Crystal; Symmetry; System; Functional; Remark; Result
gallium(III) phosphide (GaP); -; ruthenium dopant on a gallium site (Ru_Ga); DFT-r2SCAN; -; "shortest Ru–P bond length, q = +1 2.29 angstrom; Ru off-site displacement, q = +1 0.05 angstrom; shortest Ru–P bond length, q = 0 2.29 angstrom; Ru off-site displacement, q = 0 0.06 angstrom; shortest Ru–P bond length, q = -1 2.26 angstrom; Ru off-site displacement, q = -1 0.23 angstrom"
indium(III) phosphide (InP); -; interstitial ruthenium atom (Ru_i); r²SCAN+rVV10; -; shortest Ru–P bond length, q = 0 2.36 angstrom
zinc-blende AlP; F-43m; Ru on Al's site; DFT-r2SCAN; this charge state isn't settled; "shortest Ru–P bond length, q = -1 2.31 angstrom; Ru off-site displacement, q = -1 0.03 angstrom"